DFT results

Ga6PAs5 (C2)
functional: PET-OMat-S (machine-learned potential)
remark: without LO-TO splitting
ω$_{max}$(Γ): 329 cm^-1

LaY$_3$As$_4$ (Cmmm, #65)
functional: HSE12s
electronic DOS in a window of about ±0.4 eV centered on the Fermi energy: 0.062 states/eV per atom

TaNbNi (Fddd, #70), (100) slab, 3.8 Å thick layer
functional: DFT (PBEsol)
remark: doubtful: the average over energy may be far from the value at the Fermi level itself, and can even change the other way
electronic DOS in a window of about ±0.2 eV centered on the Fermi energy: 1.315 states/eV per atom

CaZn$_3$Ga (I4mm, #107)
functional: hybrid DFT (HSE06)
remark: doubtful: it includes the strain energy of another functional's geometry
heat of formation: -0.26 eV per atom

ordered Zr$_{0.5}$Ti$_{0.5}$Te$_2$ (P2/m, #10), S substituting for Te (S$_{Te}$) (next to 1 Ti and 2 Zr), sublattice concentration 1/16
functional: DFT (r2SCAN)
electronic DOS in a window of about ±0.4 eV centered on the Fermi energy: 0.377 states/eV per atom

CoVO4 (C2/m), (100) surface, 11.0 Å film
functional: DFT (r2SCAN)
IP: 8.21 eV

RbScF$_2$Cl$_2$ (P4/mmm, #123), neutral Rb vacancy (V$_{Rb}$), supercell size: 24 atoms
functional: rSCAN
M$_{tot}$ per cell: 1 Bohr magnetons
maximum local spin moment: 0.097 Bohr magnetons

ordered TaW$_{4.5}$Mo$_{0.5}$ (I4/mmm, #139), neutral Ta vacancy (V$_{Ta}$), 24-atom supercell, referenced to the pure elements
functional: hybrid DFT (HSE06)
remark: doubtful: it includes the strain energy of another functional's geometry
formation enthalpy: 5.18 eV